Formula; Symmetry; System; Functional; Remark; Largest spin moment on one atom [μB]
Bi2FeAlO6; C2/m; -; HSE03; doubtful: the k-mesh, or the interpolation on it, may be too coarse; 1.877
CrTa₃Se₈; -; two-dimensional crystal; GGA-PBEsol; doubtful; 2.223
SnV₄Pb₅O₁₅; Cm; -; PBE+U; -; 1.040
CrMg₂PO₆; Cmcm; -; r²SCAN; -; 2.850